1. MnNa$_2$Se$_3$ [C2/m, No. 12]: r2SCAN hole effective mass along [100] 0.72 m₀, effective mass of holes in the b direction 0.74 m₀, m$_h$* (⊥ ab plane) 6.1 m₀
2. olivine-type lithium lutetium silicate: r2SCAN effective mass of holes in the b direction 1.7 m₀, hole effective mass along [100] 4.1 m₀, c-axis hole effective mass 4.6 m₀
3. HoTbRb$_2$O$_4$ [P2/m, No. 10]: r2SCAN hole effective mass along [100] 1.9 m₀, effective mass of holes in the b direction 1.9 m₀, m$_h$* (⊥ ab plane) 3.6 m₀
4. BaTa2O6 [Pmma]: r2SCAN effective mass of holes in the b direction 1.3 m₀, c-axis hole effective mass 20 m₀
5. Y$_7$LaO$_{12}$ [I2$_1$2$_1$2$_1$, No. 24]: r2SCAN effective mass of holes in the b direction 3.3 m₀, hole effective mass along [100] 5.1 m₀, c-axis hole effective mass 6.7 m₀
6. Cs6H2Br3F [C2/m]: r²SCAN+rVV10 effective mass of holes in the b direction 6.5 m₀, effective mass of holes at 3° to the c-axis 10 m₀
7. InAgTeSe [I2$_1$2$_1$2$_1$, No. 24]: r²SCAN+rVV10 c-axis hole effective mass 0.57 m₀, hole effective mass along [100] 0.59 m₀, effective mass of holes in the b direction 0.70 m₀
8. Bi5Al3Cl12 [R-3c]: r²SCAN+rVV10 valence-band hole effective mass within the ab plane 11 m₀, c-axis hole effective mass 4.3 m₀
9. NpY$_2$Na$_2$S$_6$ [C2/m, No. 12]: r²SCAN+rVV10 hole effective mass along [100] 5.0 m₀, effective mass of holes in the b direction 22 m₀
10. CuI$_2$Cl [P2$_1$/m, No. 11]: r²SCAN+rVV10 valence-band hole effective mass at an angle of 4° to the reciprocal axis c* 1.5 m₀, hole mass 4° off the a-axis 2.6 m₀, effective mass of holes in the b direction 5.1 m₀
11. InFeRbCl$_6$ [C2, No. 5]: r²SCAN+U+rVV10 hole effective mass along [100] 4.5 m₀
12. MgV3O4F4 [Pm]: r²SCAN+U effective mass of holes in the b direction 5.3 m₀, hole effective mass along [100] 13 m₀
13. CoCrWO6 [P42nm]: r²SCAN+U valence-band hole effective mass within the ab plane 3.4 m₀, c-axis hole effective mass 38 m₀
14. wurtzite zinc polonide: r²SCAN+rVV10 valence-band hole effective mass within the ab plane 0.59 m₀, c-axis hole effective mass 0.90 m₀
15. BiHgI [C2/m]: r²SCAN+rVV10 valence-band hole effective mass at an angle of 7° to the reciprocal axis c* 0.62 m₀, effective mass of holes in the b direction 0.63 m₀, hole mass 7° off the a-axis 0.98 m₀
16. Mg$_3$Co$_3$As$_4$O$_{16}$ [P2$_1$/c, No. 14]: r²SCAN+U effective mass of holes in the b direction 29 m₀, valence-band hole effective mass at an angle of 4° to the reciprocal axis c* 42 m₀
17. Mn$_4$SrO$_8$ [C2/m, No. 12]: r²SCAN+U hole mass 8° off the a-axis 0.92 m₀, effective mass of holes in the b direction 2.5 m₀, valence-band hole effective mass at an angle of 8° to the reciprocal axis c* 6.7 m₀
18. In$_2$Li$_2$GeS$_6$ [Cc, No. 9]: r2SCAN hole mass 15° off the a-axis 1.0 m₀, effective mass of holes in the b direction 1.6 m₀, valence-band hole effective mass at an angle of 15° to the reciprocal axis c* 2.5 m₀
19. PrRhO3 [Pnma]: r2SCAN effective mass of holes in the b direction 1.3 m₀, hole effective mass along [100] 2.8 m₀, c-axis hole effective mass 2.8 m₀
20. MgBr$_2$·2H$_2$O [C2/m, No. 12]: r²SCAN+rVV10 hole mass along an axis tilted 12° from [10$\bar{1}$] 0.80 m₀, hole mass along an axis tilted 25° from [101] 1.5 m₀
21. PbTiO3 [R-3c]: r2SCAN valence-band hole effective mass within the ab plane 0.54 m₀, c-axis hole effective mass 0.50 m₀
22. RhHgAgF$_6$ [P$\bar{3}$1c, No. 163]: r2SCAN valence-band hole effective mass within the ab plane 4.0 m₀, c-axis hole effective mass 3.7 m₀
23. Cd2As3I [C2/c]: r²SCAN+rVV10 valence-band hole effective mass at an angle of 5° to the reciprocal axis c* 0.41 m₀, hole mass 5° off the a-axis 0.85 m₀, effective mass of holes in the b direction 1.1 m₀
24. C$_{10}$H$_8$O$_4$ [P$\bar{1}$, No. 2]: r²SCAN+rVV10 effective mass of holes at 3° to the c-axis 3.7 m₀, m$_h$* (13° from b) 23 m₀